DFT results

Q: What does r²SCAN give for Na₂CdSnO₄ (space group P2/m, #10)?
A: The formation energy per atom is -1.73 eV/atom.

Q: What does r²SCAN give for Zr3Ru4Zn (space group R-3m)?
A: The zz component of the Zn electric-field-gradient tensor in its principal axis system is -0.28 ×10²¹ V/m², the EFG asymmetry parameter η at the Zn site is 0.00, the abs(CQ) for Zn is 0.821 MHz and the highest nuclear quadrupole resonance frequency of zinc is 0.246 MHz.